Simulation summary

Calculations on CsKAgInBr6 (F-43m) with PBEsol (remark: doubtful: the cell and its end members may not have kept one structure) yield a mixing energy relative to Cs2AgInBr6 and K2AgInBr6 in the Fm-3m structure of 0.430 meV atom⁻¹.